First-principles data

Q: What does GGA-PBEsol give for LaCO3F (P-62m)?
A: The volume is 12.2 Å³ per atom.

Q: What does r2SCAN+rVV10 give for Sn2S3 (P-3m1, No. 164) (in the Sn2Se3 lattice)?
A: The density of states within about 0.2 eV of the Fermi level is 0.207 states/eV per atom.

Q: What does vdW-DF2 give for Ag4Ge2Te5S (Cm)?
A: The volume is 33.8 Å³ per atom.

Q: What does r²SCAN give for Ba3P2O2Se6 (P-3m1, No. 164) (+0.75% isotropic strain within the (0001) plane)?
A: The strain normal to the (0001) plane is -0.374 %.

Q: What does rVV10 give for Pb2STe (R-3m, No. 166) (under an applied pressure of 2 GPa) (remark: without LO-TO splitting)?
A: The highest zone-center phonon is 171 cm⁻¹.

Task: estimate the rVV10 result for CrSeTe (P3m1, No. 156).
Answer: density of states within about 0.2 eV of the Fermi level 0.553 states/eV per atom, mean Fermi velocity 4.245 10⁵ m/s, spin polarisation near the Fermi level 52.62 % and largest spin moment on one atom 2.609 μB

Q: What does GGA-PBEsol give for MgZnSeTe (Cc, No. 9)?
A: The static dielectric constant is 9.3.

Q: What does PET-MAD-S 1.6 (machine-learned potential) give for Hg2SnGeAs4 (I-4, No. 82)?
A: The volume is 26.9 Å³ per atom.

Task: estimate the r²SCAN result for TaMo2 (Cmme).
Answer: electron-phonon coupling constant λ 0.281 and electrons' mean free path at 300 K 14.87 nm

Task: estimate the HSE06 result for Zn3GaAlO6 (R3m).
Answer: calculated smallest direct gap 3.156 eV and hole mass (harmonic mean over directions) 1.213 m_e

Q: What does GGA-PBEsol give for YZr2Cu (P4mm, No. 99)?
A: The density of states within about 0.2 eV of the Fermi level is 1.012 states/eV per atom, the mean Fermi velocity is 2.522 10⁵ m/s, the shear modulus (Hill average) is 38.63 GPa, the Young's modulus (Hill average) is 100.0 GPa, the elastic constant C11 is 136.1 GPa and the elastic constant C12 is 44.46 GPa.

Q: What does PET-OMAD-S (machine-learned potential) give for TlAlO2 (P63/mmc, No. 194)?
A: The lowest optical phonon at the zone centre (negative if imaginary) is -50.52 cm⁻¹.

Task: estimate the WC result for CaPdGa2Sn (Fmm2, No. 42).
Answer: volume 21.0 Å³ per atom

Task: estimate the optPBE-vdW result for NbWSSe3 (P3m1, No. 156) (under an applied pressure of 8 GPa).
Answer: lowest optical phonon at the zone centre (negative if imaginary) 35.01 cm⁻¹

Q: What does PET-OMat-S (machine-learned potential) give for Ti2WRu (Fm-3m, No. 225) (remark: without LO-TO splitting)?
A: The highest zone-center phonon is 264 cm⁻¹.

Q: What does GW (G0W0 from r2SCAN) give for K4H2ClBr (P2/m, No. 10) (under an applied pressure of 2 GPa)?
A: The calculated band gap is 6.76 eV.